Simulation summary

According to DD-r2SCAN, In_Hf in polar orthorhombic HfO2 (Pca2_1) (net spin 2 μB at charge +1 and 1 μB at charge 0) (remark: the same atoms are lower as another defect; such values missed their lab check) has an effective phonon energy (charge +1, along the +1/0 configuration coordinate) of 27 meV, a relaxation energy (charge 0, from the geometry of charge +1) of 1.38 eV, a Huang Rhys factor (charge 0, from the geometry of charge +1) of 41, an effective phonon energy (charge 0, along the +1/0 configuration coordinate) of 29 meV and an emission width at 0 K (electron capture at charge +1) of 0.55 eV.
At the r2SCAN meta-GGA level, Mg on In's site next to a vacancy of In in bixbyite In2O3 (Ia-3) (on the In site with 6 O neighbours at a mean 2.18 Å and the In site with 6 O neighbours at a mean 2.19 Å, net spin 4 μB at charge +2 and 3 μB at charge +1) (remark: the same atoms are lower as another defect; one charge would lose its carrier to a band; such values missed their lab check) shows an effective phonon energy (charge +2, along the +2/+1 configuration coordinate) of 17 meV, a relaxation energy (charge +1, from the geometry of charge +2) of 0.43 eV, a Huang Rhys factor (charge +1, from the geometry of charge +2) of 12, an effective phonon energy (charge +1, along the +2/+1 configuration coordinate) of 22 meV and an emission width at 0 K (electron capture at charge +2) of 0.34 eV.
According to HISS, O_i in cubic Y2O3 (net spin 1 μB at charge +1 and 0 μB at charge 0) (remark: such values missed their lab check) has an effective phonon energy (charge +1, along the +1/0 configuration coordinate) of 28 meV, a relaxation energy (charge 0, from the geometry of charge +1) of 1.73 eV, a Huang Rhys factor (charge 0, from the geometry of charge +1) of 48, an effective phonon energy (charge 0, along the +1/0 configuration coordinate) of 33 meV and an emission width at 0 K (electron capture at charge +1) of 0.55 eV.
According to DD-r2SCAN, B on Ge's site next to a vacancy of Ge in zinc-blende SiGe (F-43m) (an ordered alloy, net spin 1 μB at charge 0 and 0 μB at charge -1) (remark: the same atoms are lower as another defect; the spin is unsure; a lower electronic state was found; such values missed their lab check) has an effective phonon energy (charge 0, along the 0/-1 configuration coordinate) of 15 meV, a relaxation energy (charge -1, from the geometry of charge 0) of 0.26 eV, a Huang Rhys factor (charge -1, from the geometry of charge 0) of 24, an effective phonon energy (charge -1, along the 0/-1 configuration coordinate) of 11 meV and an emission width at 0 K (electron capture at charge 0) of 0.10 eV.
According to HISS, Ag_Zn in zinc-blende ZnS (net spin 2 μB at charge +1 and 1 μB at charge 0) (remark: such values missed their lab check) has an effective phonon energy (charge +1, along the +1/0 configuration coordinate) of 15 meV, a relaxation energy (charge 0, from the geometry of charge +1) of 0.26 eV, a Huang Rhys factor (charge 0, from the geometry of charge +1) of 12, an effective phonon energy (charge 0, along the +1/0 configuration coordinate) of 18 meV and an emission width at 0 K (electron capture at charge +1) of 0.20 eV.
At the HSE06 hybrid DFT level, Ca on Ga's site next to a vacancy of O in β-Ga2O3 (C2/m) (on the Ga site with 4 O neighbours at a mean 1.84 Å and the O site with 3 Ga neighbours at a mean 1.91 Å, net spin 1 μB at charge +2 and 0 μB at charge +1, in a metastable form at charge +1) (remark: such values missed their lab check) shows an effective phonon energy (charge +2, along the +2/+1 configuration coordinate) of 31 meV, a relaxation energy (charge +1, from the geometry of charge +2) of 1.39 eV, a Huang Rhys factor (charge +1, from the geometry of charge +2) of 33, an effective phonon energy (charge +1, along the +2/+1 configuration coordinate) of 37 meV and an emission width at 0 K (electron capture at charge +2) of 0.59 eV.
At the HSE06 hybrid DFT level, Pd_Zr in monoclinic ZrO2 (net spin 1 μB at charge +1 and 0 μB at charge 0) (remark: the same atoms are lower as another defect; such values missed their lab check) shows an effective phonon energy (charge +1, along the +1/0 configuration coordinate) of 30 meV, a relaxation energy (charge 0, from the geometry of charge +1) of 1.04 eV, a Huang Rhys factor (charge 0, from the geometry of charge +1) of 26, an effective phonon energy (charge 0, along the +1/0 configuration coordinate) of 33 meV and an emission width at 0 K (electron capture at charge +1) of 0.50 eV.
According to r2SCAN meta-GGA, the N_Ge-O_i complex in Ge-I (net spin 1 μB at charge 0 and 0 μB at charge -1) (remark: such values missed their lab check) has an effective phonon energy (charge 0, along the 0/-1 configuration coordinate) of 15 meV, a relaxation energy (charge -1, from the geometry of charge 0) of 0.23 eV, a Huang Rhys factor (charge -1, from the geometry of charge 0) of 16 and an effective phonon energy (charge -1, along the 0/-1 configuration coordinate) of 14 meV.
At the DD-r2SCAN level, Mg_Sc in bixbyite Sc2O3 (on the Sc site with 6 O neighbours at a mean 2.12 Å, net spin 1 μB at charge 0 and 0 μB at charge -1, in a metastable form at charge 0) (remark: the same atoms are lower as another defect; such values missed their lab check) shows an effective phonon energy (charge 0, along the 0/-1 configuration coordinate) of 42 meV, a relaxation energy (charge -1, from the geometry of charge 0) of 1.55 eV, a Huang Rhys factor (charge -1, from the geometry of charge 0) of 28, an effective phonon energy (charge -1, along the 0/-1 configuration coordinate) of 51 meV and an emission width at 0 K (electron capture at charge 0) of 0.68 eV.
According to HSE06 hybrid DFT, Al on Si's site next to interstitial O in diamond cubic Si (Fd-3m) (net spin 0 μB at charge +1 and 1 μB at charge 0) (remark: one charge is never the lowest (negative U); one vibration describes it poorly; such values missed their lab check) has an effective phonon energy (charge +1, along the +1/0 configuration coordinate) of 37 meV and an effective phonon energy (charge 0, along the +1/0 configuration coordinate) of 23 meV.
At the r2SCAN meta-GGA level, Cu_Ti in anatase TiO2 (net spin 3 μB at charge 0 and 2 μB at charge -1) (remark: the same atoms are lower as another defect; such values missed their lab check) shows an effective phonon energy (charge 0, along the 0/-1 configuration coordinate) of 32 meV, a relaxation energy (charge -1, from the geometry of charge 0) of 0.91 eV, a Huang Rhys factor (charge -1, from the geometry of charge 0) of 20, an effective phonon energy (charge -1, along the 0/-1 configuration coordinate) of 38 meV and an emission width at 0 K (electron capture at charge 0) of 0.51 eV.
According to r2SCAN meta-GGA, Au_Al in w-AlN (net spin 2 μB at charge +2 and 3 μB at charge +1) (remark: one charge would lose its carrier to a band; such values missed their lab check) has an effective phonon energy (charge +2, along the +2/+1 configuration coordinate) of 17 meV, a relaxation energy (charge +1, from the geometry of charge +2) of 0.58 eV, a Huang Rhys factor (charge +1, from the geometry of charge +2) of 19, an effective phonon energy (charge +1, along the +2/+1 configuration coordinate) of 22 meV and an emission width at 0 K (electron capture at charge +2) of 0.43 eV.
At the r2SCAN meta-GGA level, Hg_Mg in periclase (MgO) (net spin 1 μB at charge +1 and 0 μB at charge 0) (remark: such values missed their lab check) shows an effective phonon energy (charge +1, along the +1/0 configuration coordinate) of 56 meV, a relaxation energy (charge 0, from the geometry of charge +1) of 0.99 eV, a Huang Rhys factor (charge 0, from the geometry of charge +1) of 14, an effective phonon energy (charge 0, along the +1/0 configuration coordinate) of 64 meV and an emission width at 0 K (electron capture at charge +1) of 0.67 eV.
According to DD-r2SCAN, Y on Ge's site in rutile GeO2 (P42/mnm) (net spin 1 μB at charge 0 and 0 μB at charge -1) (remark: such values missed their lab check) has an effective phonon energy (charge 0, along the 0/-1 configuration coordinate) of 29 meV, a relaxation energy (charge -1, from the geometry of charge 0) of 1.51 eV, a Huang Rhys factor (charge -1, from the geometry of charge 0) of 40, an effective phonon energy (charge -1, along the 0/-1 configuration coordinate) of 32 meV and an emission width at 0 K (electron capture at charge 0) of 0.60 eV.
At the r2SCAN meta-GGA level, the v_O-v_O complex in alpha-quartz SiO2 (P3_221) (net spin 1 μB at charge +1 and 0 μB at charge 0, in a metastable form at charge +1) (remark: one charge is never the lowest (negative U); such values missed their lab check) shows an effective phonon energy (charge +1, along the +1/0 configuration coordinate) of 39 meV, a relaxation energy (charge 0, from the geometry of charge +1) of 2.16 eV, a Huang Rhys factor (charge 0, from the geometry of charge +1) of 35, an effective phonon energy (charge 0, along the +1/0 configuration coordinate) of 57 meV and an emission width at 0 K (electron capture at charge +1) of 0.83 eV.
According to DD-r2SCAN, the Mg_Si-Ti_Si complex in beta-Si3N4 (net spin 0 μB at charge 0 and 1 μB at charge -1, in a metastable form at charge -1) (remark: one vibration describes it poorly; such values missed their lab check) has an effective phonon energy (charge 0, along the 0/-1 configuration coordinate) of 91 meV, a Huang Rhys factor (charge -1, from the geometry of charge 0) of 89 and an effective phonon energy (charge -1, along the 0/-1 configuration coordinate) of 37 meV.
According to HISS, the B_Ga-Fe_Ga complex in wurtzite GaN (net spin 4 μB at charge +1 and 5 μB at charge 0) (remark: may be a broken-symmetry spin state; such values missed their lab check) has an effective phonon energy (charge +1, along the +1/0 configuration coordinate) of 38 meV, a relaxation energy (charge 0, from the geometry of charge +1) of 1.14 eV, a Huang Rhys factor (charge 0, from the geometry of charge +1) of 18, an effective phonon energy (charge 0, along the +1/0 configuration coordinate) of 59 meV and an emission width at 0 K (electron capture at charge +1) of 0.33 eV.
At the DD-r2SCAN level, Zn on Ga's site next to a vacancy of Ga in InGaZnO4 (P2/m) (with its cations ordered, net spin 3 μB at charge +1 and 2 μB at charge 0, in a metastable form at charge +1) (remark: the same atoms are lower as another defect; such values missed their lab check) shows an effective phonon energy (charge +1, along the +1/0 configuration coordinate) of 21 meV, a relaxation energy (charge 0, from the geometry of charge +1) of 1.38 eV, a Huang Rhys factor (charge 0, from the geometry of charge +1) of 44, an effective phonon energy (charge 0, along the +1/0 configuration coordinate) of 28 meV and an emission width at 0 K (electron capture at charge +1) of 0.50 eV.
According to HSE06 hybrid DFT, Ga_Sn in rutile SnO2 (net spin 2 μB at charge +1 and 1 μB at charge 0, in a metastable form at charge 0) (remark: such values missed their lab check) has an effective phonon energy (charge +1, along the +1/0 configuration coordinate) of 26 meV, a relaxation energy (charge 0, from the geometry of charge +1) of 1.33 eV, a Huang Rhys factor (charge 0, from the geometry of charge +1) of 38, an effective phonon energy (charge 0, along the +1/0 configuration coordinate) of 30 meV and an emission width at 0 K (electron capture at charge +1) of 0.52 eV.
At the r2SCAN meta-GGA level, Ru_Zn in zincite (ZnO) (net spin 1 μB at charge +3 and 0 μB at charge +2) (remark: one charge would lose its carrier to a band; such values missed their lab check) shows an effective phonon energy (charge +3, along the +3/+2 configuration coordinate) of 28 meV, a relaxation energy (charge +2, from the geometry of charge +3) of 0.68 eV, a Huang Rhys factor (charge +2, from the geometry of charge +3) of 18, an effective phonon energy (charge +2, along the +3/+2 configuration coordinate) of 31 meV and an emission width at 0 K (electron capture at charge +3) of 0.41 eV.
At the DD-r2SCAN level, N_i in hafnium zirconium oxide HfZrO4 (Pc) (net spin 1 μB at charge +4 and 0 μB at charge +3, in a metastable form at charge +4) (remark: one charge is never the lowest (negative U); such values missed their lab check) shows an effective phonon energy (charge +4, along the +4/+3 configuration coordinate) of 26 meV, a relaxation energy (charge +3, from the geometry of charge +4) of 1.33 eV, a Huang Rhys factor (charge +3, from the geometry of charge +4) of 40, an effective phonon energy (charge +3, along the +4/+3 configuration coordinate) of 29 meV and an emission width at 0 K (electron capture at charge +4) of 0.54 eV.